When wurtzite CdSe in P63mc (+1.5% uniaxial strain along [0001]) is calculated with optB88-vdW, the lowest zone-centre optic mode frequency (negative when imaginary) is 29.56 cm^-1.
When Al₂TiW in Pmmm is calculated with PET-OMat-S (machine-learned potential), the average volume per atom is 15.7 Å3/atom.
Measurements on In2O3 (R-3c) find a density of 7.311 g/cm³ (hexagonal) and a = 5.487, c = 14.51 Å (α, corundum). We ran PBE on corundum-type indium(III) oxide and found that its density is 6.960 g/cc, its nearest-neighbor distance averaged over all atoms is 2.156 Å, its lattice parameter a is 5.578 Å, its unit cell dimension c is 14.75 Å and its shortest interatomic distance involving In is 2.156 Å.
When LuN₃Sc₂ in Immm (+2.4% [001] uniaxial strain) is calculated with PBE (remark: without LO-TO splitting), the highest optical phonon frequency at Γ is 524 cm^-1.